Q: What does r2SCAN, at 0 K, by one route give for Sr6ZrO8 in Fm-3m?
A: The spontaneous polarisation is 0 μC/cm².